First-principles data

Task: estimate the r²SCAN result for an ordered alloy with rhenium at a site fraction x = 1/16 on the tungsten sublattice of tungsten (W) (Im$\bar{3}$m) (neutral W$_{15}$Re supercell, space group Pm-3m, uniaxial tension along [100], transverse stresses relaxed).
Answer: volume change at 13.6% tensile strain 4.7 %, volume change at 15% tensile strain 4.8 % and volume change at 17.5% tensile strain 4.9 %